rock salt cadmium sulfide by HSE06 hybrid DFT => theoretical smallest direct gap 2.782 eV; vs measured: CdS (P63mc): band gap 2.4 eV (bulk)
ordered Sr0.5Ca0.5Ag (space group No. 225) by HSE06 hybrid DFT => formation energy -0.23 eV per atom
barium hexafluorostannate (space group No. 225), (001)-plane biaxial strain: +1.6% by PET-MAD-S 1.6 (machine-learned potential) (remark: without LO-TO splitting) => highest zone-center phonon 585 cm⁻¹
NbCu5 (space group F-43m), at 6 GPa by r²SCAN+rVV10 => volume 12.1 Å³ per atom
AlYMgGe2 (space group No. 156) by r²SCAN+SOC => density of states within about 0.2 eV of the Fermi level 0.127 states/eV per atom
Ge2SeTe (space group R3m), +1.5% uniaxial strain along [1-100] by r²SCAN+rVV10 => lowest optical phonon at the zone centre (negative if imaginary) 52.11 cm⁻¹
CdPb6Se7 (space group No. 139), (110)-plane biaxial strain: +0.5% by HSE06 hybrid DFT => volume 28.9 Å³ per atom
CuIr2Ta (space group No. 139), (001)-plane biaxial strain: -0.8% by PET-MAD-S 1.6 (machine-learned potential) (remark: without LO-TO splitting) => highest zone-center phonon 185 cm⁻¹
ReB2-type ruthenium diboride (space group No. 194) by PET-OMAD-S (machine-learned potential) => lowest optical phonon at the zone centre (negative if imaginary) 182.9 cm⁻¹
AlAg2Pd2 (space group No. 139) by DFT (PBEsol) => formation energy -0.49 eV per atom
MoN2F4 (space group No. 2), +1.6% strain applied along the [100] axis by rVV10 => magnetic moment 0.29 μB per atom
Al2InAs2Sb (space group No. 8) by DFT (PBEsol) => bulk modulus 59 GPa
LaTeF (space group No. 129) by PBEsol+D3 (remark: doubtful: it includes the strain energy of another functional's geometry) => formation energy -2.77 eV per atom
CuPd2V (space group No. 123) by BLYP => formation energy -0.19 eV per atom
Cu2AuAgSr2Si4 (space group No. 21) by r2SCAN meta-GGA => volume 18.7 Å³ per atom
ordered Ba0.5Sr0.25Ca0.25 (space group No. 35) by DFT (PBEsol) => lattice constant a 4.963 Å, lattice constant b 6.468 Å, lattice constant c 12.86 Å, density 3.237 g/cm³, mean distance to the nearest neighbour 3.963 Å